Computed values

Formula & Symmetry & Case & Theory & Remark & Result \\
\hline
Ti2AlC & P6_3/mmc & Cu diffusion via vacancies, on Al's site, paired with a vacancy of Al & DFT-r2SCAN & - & magnetic moment of Cu at the transition state 0.0 μB; V_rel (saddle point) -0.2 Å³; shortest Cu–Ti separation in the transition-state geometry 2.81 Å; shortest Cu–Al separation in the transition-state geometry 2.82 Å \\
one F atom replacing one O atom in a-InGaZnO4 cooled at a rate of 270 K ps⁻¹ & - & at an O site originally bonded to Ga at 1.82 Å, In at 2.13 Å, In at 2.18 Å, Fermi level at the conduction band minimum, against ½F2 and ½O2 & DD-PBE0 & a learned potential made the glass; not checked against measurements; one site in one model & E^f (q = +1) -0.81 eV; E^f (q = -1) -0.54 eV \\
(0001) face of beta-Si3N4 bearing, per square nanometer, 6.0 F and 6.0 NH, then modified by adsorption of 4.0 HF per square nanometer & - & 1.50 nm² cell & HSE06//r2SCAN+rVV10 & a rebuilt layer, which a real surface needn't reach & surface-modification-induced change in vacuum level relative to the electrostatic potential at the slab center 0.20 eV \\
a-SiO2 (4.1 OH/nm²) & - & C atom (in C12H14Hf; bonded to 3 C and Hf; one of 2 alike) of the adsorbed product of the step O-H* + O-Hf(MeCp)2(OMe)* → (O)2Hf(MeCp)2* + MeOH (earlier: Hf(MeCp)2Me(OMe) binds at O-H and loses Me as CH4), coverage 0.69 per nm² & r2SCAN+rVV10 & one small patch, and a learned potential made the glass; the surface is metastable, as it has a lower form; the product may have lower forms & minimum bond distance r_min(C–C) 1.41 Å; maximum bond distance r_max(C–C) 1.49 Å; internuclear distance of the carbon-hafnium bond 2.53 Å; perpendicular height above the outermost heavy atom of the adsorbate-free substrate 0.6 Å \\
Si(100)-(2×1) with one OH and one H coadsorbed on each dimer in a non-alternating arrangement along the row & - & C atom (in C2H6Al; bonded to 3 H and Al; one of 2 alike) of reacted AlMe3 (split into C2H7AlO (with OH from the slab, on O) and CH3 (on Si)), coverage 0.85 per nm² & HSE06 ΔSCF on r2SCAN+rVV10 geometries & its lab check passed, but had no case like this; other products may be lower & E_B(C 1s) (adsorbate-free surface E_vac = 0, calibrated to one experimental line) 288.05 eV \\
clean Ru(0001) surface & - & (1,3-cyclohexadiene)(p-cymene)ruthenium adsorbed on a full inhibitor layer of acetic acid (bound by AcOH → C2H3O2* + ½ H2; 7.6 per nm²), less one molecule per cell,, 1.57 nm² cell & r2SCAN+rVV10 & - & interatomic distance of the closest molecule–inhibitor hydrogen–hydrogen pair 2.31 Å; height of the precursor Ru atom above the topmost heavy atom of the undisturbed layer 4.9 Å; net Bader charge of the adsorbed molecule 0.01 e \\
hafnia (HfO2) & Pca2_1 & Mg_Hf, in the growth that favours it most, with chemical potentials relative to the elements of -4.85 eV for Mg and -9.15 eV for Hf & r2SCAN with HSE06 band edges & not checked against measurements & E_f(q = 0, E_F = E_VBM) 3.19 eV; E_f(q = -1, E_F = E_VBM) 4.51 eV; E_f(q = -2, E_F = E_VBM) 5.62 eV; midgap formation energy -0.46 eV \\
unsupported (100) nanosheet comprising 6 cationic layers of orthorhombic Pca21-ZrO2 & - & polar axis c, at -3% biaxial strain, bare & r2SCAN+rVV10 & the same calculation in HSE06 missed its lab check; the k-mesh can miss a band edge & ionization energy from the bulk VBM averaged over both surfaces 7.93 eV \\
clean W(110) surface & - & reaction [S]* + Hf(NMe2)4 → NMe2* + [S]Hf(NMe2)3* (Hf(NMe2)4 = tetrakis(dimethylamido)hafnium) at a full inhibitor layer of butanethiol (bound by BuSH → C4H9* + S* + ½ H2; 2.7 per nm²), 1.48 nm² cell & optB88-vdW//r2SCAN+rVV10 & not checked against measurements & reaction energy with the products still adsorbed, referenced to the separated reactants -0.29 eV \\
unsupported (0001) nanosheet of 2 cation layers taken from the wurtzite polymorph of AlN (P6_3mc) & - & 2×2 cell, with 3 × (OH⁻ added on the positive face and H⁺ added on the negative face) per 33 Å² cell, faces named by its polarization as cut & r2SCAN on r2SCAN+rVV10 geometries & not checked against measurements; the film left that phase as it relaxed, and what it became depends on the search; the phase may yet survive in DFT; rough, as the bare film leaves this phase & adsorption energy ΔE_ads of H2O on the bare slab, normalized per pair of surface charges added (negative if stabilizing) -2.329 eV \\